Simulation summary

Formula, Space group, Case, Theory, Remark, Result
wurtzite AlN with Y on 8.33% of the cation sites, -, "(0001) film at +2% biaxial strain, one quasi-random Al44Y4N48 cell, uniform polarization reversal through the layered hexagonal structure", r²SCAN+rVV10, -, V‡ per cation site 19.90 Å³; axial ratio c/a of the saddle-point configuration 1.364; calculated electronic band gap (at the transition state) 3.12 eV
bond scission step c-[C(CO)CHCHCHCH]* → c-[CCHCHCHCH]* + CO* on Rh(100), -, -, harmonic transition-state theory on rev-vdW-DF2, this method missed its lab check on barriers, "decadic logarithm of the forward rate coefficient in s⁻¹ at 200 °C 5.4; decadic logarithm of the forward rate coefficient in s⁻¹ at 300 °C 6.8; decadic logarithm of the forward rate coefficient in s⁻¹ at 400 °C 7.9; log10(k_rev/s⁻¹) at 300 °C, per site at unit coverages 4.6; log10 of the reactive sticking probability at 300 °C 0.0"
"undercoordinated Ge atom (three bonds to Si, one dangling bond) near the boundary between SiO2 and the (001) surface of relaxed Si0.75Ge0.25", -, "0.5 Å into the Si0.75Ge0.25 from interface 2, total charge +1, reaction: Ge-H + H in a bond of the channel → bare Ge + H2", HSE06 + transition-state theory with a kT/h prefactor, one path at one site in one model; may include a change elsewhere in the stack; the reactants have a lower arrangement; this method missed its lab check, "log10 k_f (k_f in s⁻¹, ZPE-corrected) at 125 °C -4.2; log10 k_f (k_f in s⁻¹, ZPE-corrected) at 400 °C 3.0"
bare monoclinic HfO2(-111), -, "O atom (in ClOS; bonded to S, and to Hf of the surface) of reacted SOCl2 (split into ClOS (on Hf and O) and Cl (on Hf)), coverage 0.76 per nm²", r²SCAN ΔSCF on r²SCAN+rVV10 geometries, not checked against measurements; other products may be lower, "ΔBE(O 1s) vs. O bonded to S in SOCl2(g) -1.31 eV; initial-state term of ΔE_B(O 1s) relative to O attached to S in SOCl2 gas 0.27 eV; O 1s core-level shift minus its initial-state part, relative to O bonded to S in gas-phase SOCl2 -1.58 eV"
clean α-quartz SiO2(0001) with its dangling bonds closed by Si-O-Si linkages, -, "reaction SiH(NMe2)3 → SiH(NMe2)2* + NMe2* (dissociative adsorption), 1.44 nm² cell", r²SCAN+rVV10, another bond may react more easily; may be largely strain, final-state Si–O bond length (new bond) 1.67 angstrom; final-state N–Si bond length (new bond) 1.71 angstrom
SrTiO3 (amorphous), -, "reaction Sr-O + H2 → Sr-H + H-O of one molecule with one Sr-O bond, at one 2.55 Å bond picked for a low transition state, with the attacked Sr bonded to 8 O, and the leaving O to 2 Ti and 2 Sr at angles of 99°, 118° and 155° to the bond", transition-state theory on r²SCAN+rVV10, not checked against measurements; a learned potential made the glass; other bonds change too; reducing the cations instead may be far more favourable; the attacked bond doesn't fully break; no tunnelling or back reaction, "log10 prefactor (s⁻¹, incl. ZPE term, 25 °C) 14.0; log10 prefactor (s⁻¹, incl. ZPE term, 400 °C) 13.3; log10 prefactor (s⁻¹, incl. ZPE term, 900 °C) 13.1"
bare Si(100) slab with p(2×2) dimer buckling, -, "surface Si atom (bonded to 3 Si, and to O of the adsorbate; 0.3 Å below the adsorbate-free surface's top heavy atom; one of 2 alike) beside reacted RuO4 (inserted into a surface Si-Si bond), coverage 0.85 per nm²", r²SCAN on r²SCAN+rVV10 geometries, other products may be lower, Bader atomic charge q(Si) in the electronic ground state 0.99 e; Bader charge of Si with the core hole (hole charge included) -0.13 e; range of initial-state Si 2p3/2 core-level shifts among like atoms (max − min) 0.06 eV
amorphous oxide of In and Zn in the atomic ratio 2:1, -, "Zn atom (bonded to 4 O; 3.76 Å from the defect) at an O vacancy with one H 2.5 Å away (charge -1; as H on metal; the missing O was bonded to 4 In; the metals nearest to the vacant site are In at 1.6 Å, In at 1.9 Å, In at 2.4 Å, In at 2.6 Å and Zn at 3.6 Å)", r2SCAN meta-GGA, "not checked against measurements; a learned potential made the glass; it may ionize in a larger cell; metals trap two of the electrons, and in HSE06 such forms are almost never as stable as charge +1; without the cell's charged background, about 0.2 eV higher per unit of positive charge; with the core hole its sign may differ", initial-state chemical shift of the Zn 1s binding energy from its mean in the defect-free film 0.05 eV; initial-state ΔBE(Zn 1s) vs. the same atom without the defect 0.03 eV
amorphous Ga-Zn oxide (Ga:Zn = 1:5), -, "O atom (bonded to 4 Zn; 3.42 Å from the defect) at interstitial H (charge -1; as H on metal; nearest metals Zn at 1.7 Å, Zn at 1.8 Å, Zn at 2.8 Å, Zn at 3.3 Å and Zn at 3.4 Å)", r2SCAN meta-GGA, "not checked against measurements; a learned potential made the glass; usually not the lowest form at this charge; without the cell's charged background, about 0.2 eV higher per unit of positive charge; with the core hole its sign may differ", initial-state chemical shift of the O 1s binding energy from its mean in the defect-free film -0.57 eV; initial-state ΔBE(O 1s) vs. the same atom without the defect -0.01 eV
reaction Co(EtCp)2* → Co(EtCp)* + (EtCp)* on Co/Si-terminated CoSi2(110), -, -, rev-vdW-DF2, this method missed its lab check; DFT didn't follow the whole path, activation energy from the adsorbed reactant 1.92 eV; E_TS − E(gas-phase reactant) 0.16 eV
HCOOH* → CHOH* + O* on Mo(321) precovered with 10.8 F/nm², -, 1.11 nm² cell, harmonic transition-state theory on rev-vdW-DF2, this method missed its lab check on clean surfaces' barriers, "decadic logarithm of the forward rate coefficient in s⁻¹ at 200 °C 9.2; decadic logarithm of the forward rate coefficient in s⁻¹ at 300 °C 9.7; decadic logarithm of the forward rate coefficient in s⁻¹ at 400 °C 10.1; log10(k_rev/s⁻¹) at 300 °C, per site at unit coverages 4.2"
4H-SiC, -, "Os_Si defect, 4H polytype, charge +1, spin 1/2, on the quasi-cubic site of Si, about Cs symmetry, nucleus: Si with 4 C at 1.87 to 1.90 Å, 3.14 Å from the atom with the most spin, mean of 2 alike", PBEsol on HSE06 geometries, the isotropic part lacks core polarization, ²⁹Si isotropic hf coupling (A_xx + A_yy + A_zz)/3 -24.9 MHz; ²⁹Si dipolar hyperfine coupling T (A∥ = a_iso + 2T) -3.47 MHz
the reaction Ir(EtCp)* + O* → Ir* + cyclo[C(CH2CH3)(O)CHCHCHCH]* on Ir(100), -, -, r²SCAN+rVV10//rev-vdW-DF2, this method puts whole depositions too far uphill, "surface reaction energy ΔE, each adsorbate in its own cell 0.69 eV"
a 6-atom Ni cluster on monolayer MoTe2, -, "lowest form found, unreacted with the surface", DFT (PBEsol), the same calculation in r2SCAN+rVV10 missed its lab check; an atom lies within the surface; includes the cost of raising sunken adatoms to the surface; rests on an intact structure that is metastable against reacting with the surface, energy gain per atom on clustering of isolated adatoms (positive if clustering is favourable) -0.56 eV; energy required to detach a single atom from the cluster onto the bare surface as an isolated adatom -0.12 eV
cubic C, "Fd-3m, cubic", "Fe_C defect, charge +1, spin 1/2, about D2d symmetry, nucleus: C with 3 C at 1.51 Å and 1 Fe at 1.75 Å, 1.75 Å from the atom with the most spin, mean of 4 alike", r²SCAN on HSE06 geometries, -, Voronoi spin population of the atom -0.031 electrons
rhombohedral Pb2ZrTiO6, "R3m, rhombohedral", "Cr_Pb defect, on the 3a site with 9 O neighbours at a mean 2.77 Å", HSE06 hybrid DFT, a lower state may be missing; a charge may not be stable; the carriers may be the host's own; this method missed its lab check, lowest value of q among the stable charge states -2 e